Calculated properties

- Fe3Si in Fm-3m: PBEsol total magnetic moment per atom 1.27 Bohr magnetons per atom [experiment: saturation moment per atom 1.15 μB (D0_3, polycrystal, 300 K, MPMS magnetometry)]
- D019 MoCo₃, (101̄0) facet, film 8.8 angstroms in thickness: PBE total magnetic moment per atom 0.41 Bohr magnetons per atom
- Co2FeSi in Fm-3m: LDA total magnetic moment per atom 1.27 Bohr magnetons per atom [experiment: saturation moment per atom 1.5 μB (L2_1, 5 K, bulk, prepared at 1000 C)]
- Fe2AlB2 in Cmmm, (100) surface, 7.2 Å film: r2SCAN total magnetic moment per atom 0.68 Bohr magnetons per atom
- CoO, (001) surface slab, ca. 12 Å thick, outermost cobalt exchanged for magnesium: rVV10+U total magnetic moment per atom 1.00 Bohr magnetons per atom
- NiIr₃ in Pm3̄m, No. 221: r2SCAN total magnetic moment per atom 0.56 Bohr magnetons per atom
- ilmenite (TiFeO₃), (101̄1) facet, film 8.3 angstroms in thickness: HSEsol total magnetic moment per atom 0.80 Bohr magnetons per atom
- Ce₂O₂Te in I4/mmm, No. 139: PBE+D3(BJ) total magnetic moment per atom 0.40 Bohr magnetons per atom
- Co₂Ni₂Cu, (001) surface slab, thickness t ≈ 12 Å (ordered-cell indices), Ru substitution at the outermost Co sites: PBEsol total magnetic moment per atom 0.55 Bohr magnetons per atom
- PtNi₃ in C2/c, No. 15, (001) facet, film 5.5 angstroms in thickness: LDA total magnetic moment per atom 0.64 Bohr magnetons per atom
- RhCo, (100) surface slab, thickness ≈ 8 Å, indexed as {0001} in the underlying hexagonal cell: PBEsol total magnetic moment per atom 1.22 Bohr magnetons per atom
- L11 CoPt in R3̄m, No. 166: PBE total magnetic moment per atom 1.09 Bohr magnetons per atom [experiment: CoPt (tetragonal, P4/mmm): saturation moment per atom 1.18 μB]
- CrAs in Pnma, No. 62, (100) facet, film 11.2 angstroms in thickness: PBEsol (remark: doubtful: the cells may differ in a second way, such as a distortion that only some of them made, so their differences needn't come from the stated change) total magnetic moment per atom 1.30 Bohr magnetons per atom
- FeBr₃ in R3̄, No. 148: rev-vdW-DF2 total magnetic moment per atom 1.25 Bohr magnetons per atom
- O1-CoO2 in P-3m1, sheet, 3 layers: LDA total magnetic moment per atom 0.26 Bohr magnetons per atom
- CoAu in P4/mmm, No. 123: RPBE total magnetic moment per atom 0.92 Bohr magnetons per atom
- Fe₃Ni₂ in Immm, No. 71, (001) facet, film 20.0 angstroms in thickness: vdW-DF-cx total magnetic moment per atom 1.83 Bohr magnetons per atom
- Fe₃Co₅ in Amm2, No. 38: PBE total magnetic moment per atom 1.89 Bohr magnetons per atom
- MnZnO2 in P-6m2, (11-20) surface, 7.1 Å film: WC (remark: not the ground state) total magnetic moment per atom 1.23 Bohr magnetons per atom
- Fe2CoPd in P4/mmm, (110) surface, 3.8 Å film: PBE total magnetic moment per atom 1.99 Bohr magnetons per atom
- IrCoAl2 in P4/mmm, (110) surface, 6.2 Å film: PBE total magnetic moment per atom 0.11 Bohr magnetons per atom
- Fe₂CoNi₂ in I4mm, No. 107: PBEsol total magnetic moment per atom 1.63 Bohr magnetons per atom
- CoPtNi in P3m1, No. 156, (112̄0) facet, film 3.9 angstroms in thickness: PBEsol total magnetic moment per atom 1.06 Bohr magnetons per atom
- Co₆Ni₂Si₃Ge in Pm, No. 6: r2SCAN total magnetic moment per atom 0.39 Bohr magnetons per atom